* CdMnO2 (Cm): PBE average distance from Mn to its 4 nearest neighbors 2.058 Å